MACE-MPA-0 (machine-learned potential) run on rutile F2Mn (remark: not the ground state) finished: lowest optical phonon at the zone centre (negative if imaginary) = 65.86 cm⁻¹